Simulation summary

* trigonal LaHfBiO₆ (P312, no. 149): SevenNet-l3i5 (machine-learned potential) compression modulus 115 GPa
* triclinic SrAgI₅Br (P1, no. 1): GGA-PBEsol compression modulus 10 GPa